formula & symmetry & theory & result \\
\hline
P2 Rb1 Tl1 Zn2 & P-3m1 & PBEsol & C33 55.43 GPa; C44 18.99 GPa; Poisson's ratio (Hill) 0.243; aggregate compressional wave velocity VP 3.814 km/s; shear sound speed (polycrystalline) 2.221 km/s; Debye temperature from elastic wave velocities 254.1 K \\
ordered PbSe0.8Te0.2 & I4/m & PBEsol & C33 128.4 GPa; C44 15.85 GPa; Poisson's ratio (Hill) 0.265; aggregate compressional wave velocity VP 3.273 km/s; shear sound speed (polycrystalline) 1.850 km/s; Debye temperature from elastic wave velocities 198.4 K \\
Hf1 Se6 Ta1 Ti1 & P3m1 & r²SCAN+rVV10 & C33 41.97 GPa; C44 13.60 GPa; Poisson's ratio (Hill) 0.216 \\
Ga5 Mg1 Ni1 & P4/mmm & PBEsol & C33 97.77 GPa; C44 5.13 GPa; Poisson's ratio (Hill) 0.416 \\